DFT results

monoclinic CuCdZn4O6 (Cm, monoclinic) was studied in HSE06, where its magnetic moment per atom equals 0.1 Bohr magnetons per atom.

Within r2SCAN, rhombohedral Ba4MnOs2O12 (R3m, rhombohedral) is found to have a magnetic moment per atom of 0.2 Bohr magnetons per atom.